[PBEsol] Zr₅WC₃ [P3m1] (remark: doubtful): average DOS within approximately ±0.2 eV of the Fermi level = 0.819 states/eV per atom
[PBEsol] Y₃RuAl₃Sn₂ [P6̄2m]: average DOS within approximately ±0.2 eV of the Fermi level = 0.401 states/eV per atom, Hill shear modulus = 57.66 GPa, VRH-averaged elastic modulus E = 141.6 GPa, single-crystal elastic constant C11 = 138.7 GPa, single-crystal elastic constant C12 = 48.71 GPa, single-crystal elastic constant C13 = 60.89 GPa
[r2SCAN] Hf₂Nb₃V₃S₁₂ [P1] (remark: doubtful): m_h* (harmonic average over directions) = 6.826 m₀
[r2SCAN] Sc₂RuIr [P4/mmm]: density ρ = 9.658 g/cm³, mean NN distance = 2.776 angstrom, mean bond length at the Ir site for 8-fold coordination = 2.776 angstrom, mean bond length at the Ru site for 8-fold coordination = 2.776 angstrom